r2SCAN meta-GGA predicts that TaRuN2 in P-6 has a density of states within about 0.4 eV of the Fermi energy of 0.637 states/eV per atom. PBE+D3(BJ) predicts that Nb2Re2Se7Te in Pm (+1.5% biaxial strain in the (001) plane) has a density of states within about 0.4 eV of the Fermi energy of 0.554 states/eV per atom, an energy relative to the unstrained structure of 5.218 meV atom⁻¹ and a mean in-plane stress σ_∥ (positive = tensile) of 2.675 GPa. LAK predicts that Hf5Si3 in P6_3/mcm (using the Ti5Si3 cell parameters) has a density of states within about 0.4 eV of the Fermi energy of 0.340 states/eV per atom. GFN1-xTB (tight binding) predicts that NbW3S7Se in P3m1 (+2% uniaxial strain along [1-100], other dimensions held) has a density of states within about 0.4 eV of the Fermi energy of 0.264 states/eV per atom, an energy relative to the unstrained structure of 3.653 meV atom⁻¹ and a longitudinal stress in uniaxial tension (+) or compression (−) of 3.295 GPa. Experiment gives CoS2 (pyrite type, Pa-3) at ambient pressure an ordered moment of 0.9 μB (for Co, neutron diffraction and NMR). GGA-PBEsol predicts that CoS2 (cobalt disulphide) in Pa-3 (1.5 GPa) has a density of states within about 0.4 eV of the Fermi energy of 0.598 states/eV per atom, a spin polarization near the Fermi level of 18.72 % and a max. atomic spin moment m_s of 0.646 μB. DFT-LDA predicts that HfTiTaN3 in P-3m1 (+1.5% biaxial (0001) strain at constant perpendicular cell length) has a density of states within about 0.4 eV of the Fermi energy of 0.393 states/eV per atom and a mean in-plane stress σ_∥ (positive = tensile) of 10.12 GPa. TPSS predicts that ordered Sn0.4375Ge0.125Si0.4375 in P3m1 (1 GPa) has a density of states within about 0.4 eV of the Fermi energy of 0.164 states/eV per atom. GGA-PBEsol predicts that Mo3ReS8 in Imm2 (+1.5% uniaxial strain along [100]) (remark: doubtful) has a density of states within about 0.4 eV of the Fermi energy of 0.255 states/eV per atom. GGA-PBE predicts that TaMo5N6 in C2/m (-2.4% [010] uniaxial strain) has a density of states within about 0.4 eV of the Fermi energy of 0.425 states/eV per atom. GGA-PBE gives V3Ti3Al2C4 in P3m1 (+1.5% [0001]/[1-100] shear strain) a density of states within about 0.4 eV of the Fermi energy of 0.445 states/eV per atom, an energy relative to the unstrained structure of 1.162 meV atom⁻¹ and a shearing stress (τ) of 2.098 GPa. DFT-LDA gives CuTi4AlSe8 in F-43m a density of states within about 0.4 eV of the Fermi energy of 0.636 states/eV per atom, a spin polarization near the Fermi level of 17.54 % and a max. atomic spin moment m_s of 0.369 μB. GGA-PBEsol predicts that Ta3GeO8 in I-42m (remark: doubtful) has a density of states within about 0.4 eV of the Fermi energy of 0.333 states/eV per atom.